Co2 Fe3 Ni1 (P2/m), biaxially strained by +2% in the (100) plane
functional: DFT-PBE
volume: 11.8 Å³/atom

CoGe (cobalt monogermanide) (P-3m1)
functional: DFT-PBE
magnetic moment: 0.71 μB/atom